Simulation summary

Within r²SCAN, In$_2$AlAs$_3$ (I-4m2) is found to have a heat of formation of -0.5 eV per atom.